DFT results

At the r2SCAN molecular dynamics level, one impact of a neutral 15 eV Ar atom on initially bare Si(100), with buckled dimers (p(2×2)), after adding 13.5 F per nm² (incident along the normal, aimed at a point 0.1 Å from the highest atom, which is F, on a line that passes 0.10 Å from F 1.0 Å above the top and 1.01 Å from Si 0.2 Å below the top, slab at 0 K, depths below the host's highest atom, negative above it) (remark: the total energy wasn't well conserved; one trajectory, not a mean) shows a slab KE at t = 96.7 fs of 5.73 eV, a slab KE at t = 138 fs of 4.07 eV, a slab KE at t = 180 fs of 4.17 eV, a slab KE at t = 222 fs of 3.50 eV, a slab KE at t = 294 fs of 3.93 eV and a slab KE at t = 330 fs of 3.57 eV.